| Compound | Symmetry | Case | Functional | Remark | Result | experimental value |
|---|---|---|---|---|---|---|
| orthorhombic B6O12W | Pnnm | - | hybrid DFT (HSE06) | - | ΔEf -2.27 eV atom⁻¹ | - |
| orthorhombic BaGd2O4 | Pnma | (001) face | DFT (r2SCAN) | - | surface formation energy 0.85 J m-2 | - |
| triclinic Fe5NbO10 | P-1 | - | r²SCAN+U | - | compression modulus 193 GPa | - |
| ScAl2N3 | Cmc21 | - | DFT (r2SCAN) | - | elastic shear modulus 88 GPa; tensile modulus 227 GPa | - |
| monoclinic CsGaHgTe3 | C2/c | temperature: 300 | Boltzmann equation in PET-MAD, on a structure that the potential relaxed and DFT didn't | - | off-diagonal fraction κOD/κL at 300 K (phonon Boltzmann transport, MLFF) 32.00 %; Γ_4ph/Γ_total of heat-carrying modes (300 K, BTE, ML potential) 15.0 %; phonon mean free path at 50% cumulative lattice thermal conductivity at 300 K (BTE, machine-learning potential) 16.9 nm; lattice contribution to the a-axis thermal conductivity at 300 K (MLFF + BTE) 0.41 W/(m K); MLIP-based phonon thermal conductivity in the b direction at 300 K from Boltzmann transport theory 0.40 W/(m K); phonon thermal conductivity along the c axis at 300 K from the BTE with an ML potential 0.23 W/(m K) | - |
| orthorhombic Ba6Bi3F8Sr | Pbam | - | r²SCAN+rVV10 | - | compression modulus 40 GPa | - |
| rhombohedral KN2O2Sc2Zr | R-3m | - | r²SCAN+rVV10 | - | ΔEf -2.62 eV atom⁻¹ | - |
| triclinic CdGa3P5Sn | P1 | temperature: 300 | r²SCAN+rVV10 | - | lattice thermal conductivity along [001] at 300 K obtained by solving the BTE with r2SCAN force constants 24.20 W/(m K) | - |
| hexagonal ZnO (zinc(II) oxide) | P6_3mc | - | r²SCAN, Reuss's bound at 300 K | - | r2SCAN Reuss-averaged bulk modulus at 300 K 145.8 GPa | ZnO (wurtzite, P63mc): bulk modulus 143 GPa |
| orthorhombic Ba2GaLaSe2Te3 | Ima2 | - | Meep, on r²SCAN with the gap of HSE06 | - | WGP ER (λ = 248 nm) 42.5 dB; transmittance of the wire-grid polariser at a wavelength of 248 nm 41 % | - |
| tetragonal Cu9Ge4Sr | I4/mcm | - | DFT (r2SCAN) | - | ΔEf -0.17 eV atom⁻¹ | - |
| orthorhombic AuBaPrS3 | Cmcm | - | hybrid DFT (HSE06) | 4f levels left out | theoretical bandgap 2.30 eV | - |